gas-phase dissociative electron attachment e⁻ + Ir(CNMe) → Ir + CNMe⁻ (as loosely held pieces), CNMe: methyl isocyanide by B2GP-PLYP-D3(BJ)//ωB97X-D3(BJ) (remark: not checked against measurements) -> thermodynamic threshold (T = 0 K) 3.14 eV
interstitial oxygen near the interface between amorphous HfO2 and the underlying amorphous In3GaZn2O8, 0.9 Å into the amorphous HfO2 from interface 1, bonded to 2 Hf + 1 O at charge +1, bonded to 1 Hf + 1 In + 1 Zn at charge -2 by TASK (remark: one site in one model; shallow levels aren't counted) -> stable charge state at the VBM of amorphous In3GaZn2O8 1 e, q at EF = E_CBM of amorphous In3GaZn2O8 -2 e
low-density a-InGaZnO4 (ρ = 4.75 g/cm³), Ga atom (bonded to 4 O; 3.35 Å from the defect) at interstitial H (charge +1; as a hydroxyl; nearest metals Ga at 2.4 Å, Zn at 2.5 Å, Zn at 2.7 Å, Zn at 2.7 Å and Zn at 3.2 Å) by DFT-r2SCAN (remark: such values missed their lab check; a learned potential made the glass) -> ⁷¹Ga quadrupole coupling C_Q (eQV_zz/h) 27.5 MHz, ηQ 0.71
wurtzite GaN (P63mc), Na on Ga's site, charge -1, spin 1/2, about Cs symmetry, nucleus: Ga with 4 N at 1.87 to 1.98 Å, 3.96 Å from the atom with the most spin, mean of 2 alike by DFT-HSE06 (remark: the isotropic part lacks core polarization) -> Fermi contact term for ⁶⁹Ga -4.69 MHz, axial hyperfine coupling constant b of ⁶⁹Ga (with A∥ = a + 2b) 0.25 MHz
formation of the VF3⁺/F⁻ ion pair in electron collisions with free VF4 molecules by CCSD(T)//ωB97X-D3(BJ) (remark: not checked against measurements; some of this molecule's thresholds have a large triples correction; a structure keeps a stray imaginary mode) -> thermodynamic threshold (T = 0 K) 11.45 eV
N-substituted 3C-SiC (F-43m) at a doping level of 3.0×10²¹ atoms/cm³ (6.25% of C lattice positions), neutral dopants in a periodic supercell, undoped r2SCAN lattice parameters, without SOC by HSE06 on r2SCAN geometries (remark: this method missed its lab check) -> calculated ΔEg on doping (host-like band edges) -0.039 eV
monoclinic HfO2, Hf-site Tc, spin-polarized, total moment 3 μB at charge state 0 and 2 μB at charge state -1 by DD-r2SCAN (remark: such values missed their lab check) -> lattice relaxation energy in charge state 0, starting from the relaxed structure of charge state -1 0.89 eV, Huang–Rhys factor for lattice relaxation after the charge-state change -1 → 0, evaluated in charge state 0 16, accepting-mode phonon energy ħΩ for charge state 0, along the 0/-1 configuration coordinate 50 meV, lattice relaxation energy in charge state -1, starting from the relaxed structure of charge state 0 0.88 eV, Huang–Rhys factor for lattice relaxation after the charge-state change 0 → -1, evaluated in charge state -1 16, accepting-mode phonon energy ħΩ for charge state -1, along the 0/-1 configuration coordinate 49 meV
3C-SiC (F-43m) with Bi on 0.926% of the C sites (4.5×10²⁰ cm⁻³), periodic array of neutral dopants, at the undoped r2SCAN lattice, no spin-orbit coupling by DFT-r2SCAN (remark: the same calculation in HSE06 missed its lab check) -> m*_opt (electrons) 0.323 m0, intraband plasma frequency 1.38 eV
(101) surface of anatase (I41/amd) TiO2, bare, lowest termination found by r2SCAN+rVV10 (remark: not checked against measurements) -> surface energy 0.86 J/m²
surface-bound CH3Cl on (210)-oriented HfSi (silicon termination, axial lengths b < c < a) by r2SCAN+rVV10//rev-vdW-DF2 (remark: the same calculation in rev-vdW-DF2 missed its lab check on binding energies) -> Gibbs adsorption energy within the harmonic approximation at 200 °C and 10 Pa 0.25 eV, Gibbs adsorption energy within the harmonic approximation at 300 °C and 10 Pa 0.47 eV, Gibbs adsorption energy within the harmonic approximation at 400 °C and 10 Pa 0.68 eV
adlayer of (CH3)3CN on the Si termination of Mo5Si3(110), cell cross-section 1.68 nm^2 by rev-vdW-DF2 -> work function at a coverage of 2.4 per nm² 3.63 eV, layer-averaged Bader charge of the adsorbates at a surface density of 2.4 nm⁻² -1.32 e, work function at a coverage of 3.0 per nm² 3.48 eV, layer-averaged Bader charge of the adsorbates at a surface density of 3.0 nm⁻² -1.30 e, work function at a coverage of 3.6 per nm² 3.18 eV, layer-averaged Bader charge of the adsorbates at a surface density of 3.6 nm⁻² -1.36 e
β-Si3N4, Bi dopant on a Si site (BiSi), M_tot = 1 μ_B at q = 0, M_tot = 0 μ_B at q = -1, metastable state at q = -1 by DFT-HSE06 (remark: one charge is never the lowest (negative U)) -> mass-weighted structural difference ΔQ = (Σ mi ΔR_i²)^½ between charge states 0 and -1 5.01 amu^½ Å, largest single-atom relaxation between charge states 0 and -1 0.31 angstrom
ferroelectric orthorhombic (Pca2_1) Hf0.5Zr0.5O2(001) sandwiched between short-circuited Si-terminated CoSi2(001) electrodes, 8 cation planes thick, ordered alloy, fluorite-type CoSi2 strained to fit the film, abrupt single-domain model, polarization counted from cubic fluorite, with 1 O removed for each outermost cation at its top interface, polarized toward the top interface by r2SCAN+rVV10 (remark: not checked against measurements; the electrode is strained by up to 5.1%) -> out-of-plane zero-field polarization of the structure at the film center, relative to cubic fluorite 44.8 μC cm⁻², electric flux density at the center of the film 42.4 μC cm⁻², relative change in out-of-plane lattice spacing from bulk to film center at the same in-plane lattice 0.4 %
4H-SiC(0001) surface with each topmost Si atom terminated by one H atom, etch step (*C)3SiH + HF(g) + HF(g) → (*C)3SiF + HF(g) + H2(g) (HF replacing H, with a second HF as the proton's relay), supercell cross-section 0.98 nm² by transition-state theory on rev-vdW-DF2//r2SCAN+rVV10 (remark: r2SCAN+rVV10 missed its lab check on barriers; on the hexagonally stacked one of this polytype's two terraces) -> log10 of the rate constant in s⁻¹ for reaction from the adsorbed state at 25 °C -12.2, log10 of the rate constant in s⁻¹ for reaction from the adsorbed state at 250 °C -2.5, log10 of the rate constant in s⁻¹ for reaction from the adsorbed state at 600 °C 2.5
CaAg (Cmcm), (011) top surface, current in that plane and perpendicular to [100], single crystal with fully diffuse surfaces by r2SCAN + a Boltzmann size-effect model (remark: not checked against measurements; its bulk resistivity comes from a calculation that missed its lab check) -> 295 K resistivity of a 5 nm-thick film 31.2 μΩ-cm, 295 K resistivity of a 10 nm-thick film 22.3 μΩ-cm, 295 K resistivity of a 20 nm-thick film 17.4 μΩ-cm
gas-phase fragmentation of the AsH2(CF3)⁻ anion to AsH(CF3)⁻ and atomic hydrogen by ωB97M-V//ωB97X-D3(BJ) (remark: not checked against measurements; the ion is at best metastable) -> 0 K dissociation energy 0.90 eV